Calculated properties

When tetragonal Rb$_{4}$SnO$_{4}$ in P$\bar{4}$2$_{1}$c is calculated with r2SCAN, the bulk elastic modulus is 26 GPa.